Simulation summary

| Compound | Space group | System | Functional | Remark | Result |
|---|---|---|---|---|---|
| the first intermediate in the aqueous cleavage of the Si-N bond of Si(NH2)2-NH in the ring Si(NH2)2NH(SiH2NH)3 (a cluster model of silicon nitride) by water | - | 3 further explicit waters, in pure water, associative path; at this point: adduct | ωB97M-V/SMD//B3LYP-D4 | - | Si-N Wiberg bond order (bond to the leaving group) 0.72; central Si atomic charge (IAO) 1.70 e; q$_{IAO}$(leaving N) -1.16 e; Wiberg bond index of the newly formed Si–O bond 0.52 |
| bare (0001)-oriented Co | - | band of the Co-C stretch of CH bonded to two C and Co (mixed with the motion of the slab's own bonds; one mode per cell) at the reacting site after the step aniline → NHPh* + H* (aniline dissociates at a bond to H), lateral cell size 0.8 nm² | DFT-PBEsol | not checked against measurements; the product may have lower forms | infrared band strength per cell for out-of-plane polarisation 0.6 km/mol |
| bixbyite In$_2$O$_3$ | - | nitrogen interstitial defect (N$_{i}$), charge +2, spin 1/2, about C1 symmetry, nucleus: In with 6 O at 2.09 to 2.27 Å, 2.6 Å from the atom with the most spin | PBEsol on HSE06 geometries | - | ¹¹⁵In nuclear quadrupole coupling constant 280 MHz; Voronoi spin population of the atom 0.006 electrons |
| gaseous BH3(NMe3) | - | name: trihydrido(trimethylamine)boron | G0W0@ωB97X-D3(BJ)//ωB97X-D3(BJ) | - | ionisation energy of occupied level 7, counted from the highest, degenerate levels grouped 17.0 eV; ionisation energy of occupied level 8, counted from the highest, degenerate levels grouped 18.4 eV |
| a-InGaZnO (In:Ga:Zn = 2:1:1) | - | O atom (of a hydroxyl; neighbours In at 2.08 Å (which has 6 O), In at 2.29 Å (6 O), In at 2.51 Å (7 O); H at 0.982 Å; 0.98 Å from the defect) at interstitial H (charge +1; as a hydroxyl; nearest metals Zn at 2.5 Å, In at 2.5 Å, Ga at 2.7 Å, In at 2.7 Å and In at 2.9 Å) | r2SCAN ΔSCF | a learned potential made the glass; includes a lasting rearrangement of the glass; without the cell's charged background, about 0.2 eV higher per unit of positive charge | ΔBE(O 1s) relative to the O mean in the defect-free film 0.73 eV |
| clean InN(10-10) surface | - | reaction AlCl3(g) → AlCl2* + Cl* (dissociative adsorption; AlCl2 goes to the N atom and Cl to the In atom) at two bonded surface atoms (bare In and bare N), 1.61 nm² slab cell | transition-state theory on RPBE//r2SCAN+rVV10 | r2SCAN+rVV10 missed its lab check on barriers; the saddle may be that of another motion | common logarithm of the rate constant in s⁻¹ for the adsorbed reactant to cross the barrier at 400 °C 9.4; common logarithm of the rate constant in s⁻¹ for the adsorbed reactant to cross the barrier at 550 °C 10.0; common logarithm of the rate constant in s⁻¹ for the adsorbed reactant to cross the barrier at 700 °C 10.4 |
| Ga1 In1 O4 Zn1 | P2/m, monoclinic | lithium-zinc pair (LiZn–ZnGa), Ga and Zn ordered in rows, charge +1, spin 3/2, about C1 symmetry, nucleus: Zn with 5 O at 1.94 to 2.20 Å, part of the defect, 5.18 Å from the atom with the most spin | PBEsol on HSE06 geometries | the isotropic part lacks core polarization | a$_{iso}$(⁶⁷Zn) -9.56 MHz; b(⁶⁷Zn) (hyperfine convention A∥ = a + 2b) 1.95 MHz |
| monoclinic ZrO$_2$ | P2$_1$/c, monoclinic | lanthanum-nitrogen pair (LaZr–NO), charge 0, at a 4-fold site of O, C1 symmetry, local vibrational mode: the only one, mainly a stretch of O-N | HSE06 at r2SCAN's lattice | its lab check passed, but had no case like this; may lie within the host's longitudinal optical band | harmonic wavenumber 895 cm-1 |
| bare Ge(100) p(2×2) surface with tilted dimers | - | Al atom (bonded to 2 C and Cl, and to Ge of the surface) of intact adsorbed AlMe2Cl, adsorbate coverage of 0.78 per nm² | r2SCAN+rVV10 | at best metastable, as a reacted form is lower | shortest Al–C bond 1.95 Å; longest Al–C bond 1.96 Å; d(Al–Cl) 2.37 Å; distance from adsorbate Al to the bonded surface Ge atom 2.56 Å; height z (z = 0 at the top heavy atom of the adsorbate-free surface) 1.9 Å |
| amorphous In-Ga-O with In:Ga = 2:1 | - | O atom (bonded to 3 In; 3.10 Å from the defect) at an O vacancy holding one H (charge +1; as H on metal; the missing O was bonded to 1 In and 2 Ga; nearest metals Ga at 1.9 Å, Ga at 2.5 Å, In at 2.6 Å, In at 2.9 Å and Ga at 3.6 Å) | HSE06 on r2SCAN geometries | such values missed their lab check; a learned potential made the glass | ¹⁷O quadrupolar coupling constant C_Q 5.87 MHz |
| W | Im-3m, cubic | randomly distributed Sn_W substitutional defects, 6.0 defects per 100 lattice sites, static lattice, directionally averaged | r2SCAN + Kubo-Greenwood on PBEsol geometries | spin-orbit coupling, which is left out, would probably raise it | ρ$_0$ 83.3 μΩ cm; concentration-normalised residual resistivity of the defects 14 μΩ cm per % of sites |
| gas-phase formation of WO(SiHCl$_2$)F$_3$ and HF from WOF$_4$ and SiH$_2$Cl$_2$ by silylation | - | - | PBE0-D3(BJ)//ωB97X-D3(BJ) | not checked against measurements | reaction enthalpy ΔH$_r$ (298 K) 118.9 kJ/mol |
| an O vacancy with added H near the interface of Al2O3 on GaN(0001) | - | 4.8 Å into the amorphous Al2O3 from interface 1, the Ga face, (0001), of GaN against Al2O3 | TASK | one site in one model; shallow levels aren't counted; the passivant doesn't stay bonded at the defect; includes a wider rearrangement of the stack | stable charge state at the VBM of GaN 3 e; stable defect charge state at E$_F$ = E$_C$ of GaN 1 e |
| rutile SnO$_2$ | P4$_2$/mnm, tetragonal | fluorine-zinc pair (FO–ZnSn), charge 0, spin 1/2, about Cs symmetry, nucleus: Sn with 6 O at 2.01 to 2.08 Å, 4.71 Å from the atom with the most spin | DFT-HSE06 | the isotropic part lacks core polarization | ¹¹⁹Sn isotropic hyperfine parameter 13.7 MHz; anisotropic ¹¹⁹Sn hyperfine coupling constant b (A∥ = a + 2b) 0.32 MHz |
| 3C-SiC | F-43m, cubic | lithium on the silicon site (LiSi), charge q = 0, 2S = 3 | HSE06 (partly with r2SCAN force constants) + T-matrix | not checked against measurements; leaves out scattering by the defect's spin or reorientation; the change in the bonds probably reaches beyond the atoms calculated; from a small supercell, whose images affect the defect strongly | lowest phonon scattering resonance frequency (sharp or broad) from phase-shift analysis 6.7 THz |
| MgSiO$_3$ (amorphous) | - | one N2 molecule, most stable site in a single supercell, center 2.58 Å from the nearest unperturbed host atom, shortest guest–host distance d(N–Mg) = 2.44 Å, static | r2SCAN+rVV10 | a learned potential made the glass | sum of the net Bader charges of the molecule's atoms -0.06 e; internuclear distance of the molecule's bond 1.112 Å; greatest distance moved by any atom of the glass 0.20 Å; ΔE$_{strain}$ of the amorphous host 0.11 eV |
| Al(111) (clean surface) | - | ordered monolayer of the phosphonic acid C6H7O3P (R-PO(OH)2 → RPO3* + H2, R = phenyl), areal density 3.63 nm⁻², 1-molecule supercell | rev-vdW-DF2 | - | average number of bonds to the surface 3 per molecule; mean bond length between adsorbate O and surface Al 1.86 Å |
| Pt | Fm-3m, cubic | P_Pt at the unstable stacking fault along the 1/6[11-2] slip path on (111) | PBEsol on r2SCAN geometries | not checked against measurements; a lower structure may be missing | segregation energy at the site closest to the fault plane (negative = bound) -0.241 eV |
| reaction Hf(N(CH3)2)(NH2)(Cp)* → Hf(HN(CH3)2)Cp(NH)* on Hf/N-terminated HfN(100) | - | - | RPBE//rev-vdW-DF2 | - | activation energy from the adsorbed reactant 1.83 eV |
| zinc-blende CdTe | F-43m | Zr on Cd's site, charge +2 | DFT-r2SCAN | - | q$_{Bader}$(Te) averaged over 4 atoms 2.8 Å from the defect center -0.77 e; q$_{Bader}$(Cd) averaged over 12 atoms 4.7 Å from the defect center 0.60 e |
| adsorbate-free monoclinic HfO$_2$(-111) surface | - | ordered monolayer of the carboxylic acid C12H25NO2 (R-COOH → RCOO* + H*, R = 11-aminoundecyl, H* on a surface anion), areal density 4.58 nm⁻², 2-molecule supercell | BEEF-vdW on rev-vdW-DF2 geometries | this kind of calculation missed its lab check; such changes were mostly too negative | vacuum level shift ΔE$_{vac}$ on coating, excluding band bending -2.08 eV |
| gaseous Zr(NEtMe)4 | - | name: tetrakis(ethylmethylamido)zirconium (TEMAZ) | G0W0@ωB97X-D3(BJ)//ωB97X-D3(BJ) | not checked against measurements | ionisation energy of occupied level 7, counted from the highest, degenerate levels grouped 12.6 eV; ionisation energy of occupied level 8, counted from the highest, degenerate levels grouped 12.8 eV; ionisation energy of occupied level 9, counted from the highest, degenerate levels grouped 13.2 eV; ionisation energy of occupied level 10, counted from the highest, degenerate levels grouped 13.6 eV; ionisation energy of occupied level 11, counted from the highest, degenerate levels grouped 13.6 eV; ionisation energy of occupied level 12, counted from the highest, degenerate levels grouped 14.1 eV |
| a-InGaZnO (In:Ga:Zn = 2:1:3) | - | O atom (of a hydroxyl; neighbours Zn at 1.94 Å (which has 4 O), Zn at 2.08 Å (4 O), Zn at 2.26 Å (5 O); H at 0.996 Å; 1.0 Å from the defect) at interstitial H (charge -1; as a hydroxyl; nearest metals Zn at 2.3 Å, Zn at 2.3 Å, Zn at 2.5 Å, Zn at 2.6 Å and Zn at 2.8 Å) | LAK ΔSCF on r2SCAN geometries | a learned potential made the glass; metals trap two of the electrons, and in HSE06 such forms are almost never as stable as charge +1; includes a lasting rearrangement of the glass; without the cell's charged background, about 0.2 eV higher per unit of positive charge | ΔBE(O 1s) relative to the O mean in the defect-free film 0.84 eV |
| P out-diffusion at the Al/Sc-terminated Al$_3$Sc(111) surface | - | areal density 1.1 P atoms/nm², from the strongest binding site no more than 2.15 Å below the surface to the strongest one on it | RPBE on rescaled rev-vdW-DF2 geometries | not checked against measurements; a host atom moved far off its site; metastable, as a structure with a displaced host atom lies over 1 eV lower; the saddle leads to a state with a displaced host atom | overall electronic energy barrier (w/o ZPVE) 0.12 eV |